Simulation summary

formula, space group, case, functional, remark, isotropic elastic dipole in charge state +1 with the Fermi level at the VBM (positive for lattice expansion) [eV]
zinc-blende AlAs, F-43m, "Ti on Al's site, in its lowest form at each charge", hybrid DFT (HSE06), not checked against measurements, 1.5
cubic BAs, F-43m, "Sn on B's site, in its lowest form at each charge", DD-r2SCAN, not checked against measurements, 22.3